[PBE] Al2PAs (space group R3m), neutral Al-on-P antisite (site 2 of 2), 32-atom cell (remark: doubtful: the moment doesn't fit the electron count, so bands are partly filled on this k-mesh): total spin magnetic moment of the cell = 0.625 μB, largest on-site spin moment = 0.062 μB
[LDA] NaInSe2 (space group R-3m), Ti substituting for In, 25% Ti (remark: doubtful): total spin magnetic moment of the cell = 0.486 μB, largest on-site spin moment = 0.402 μB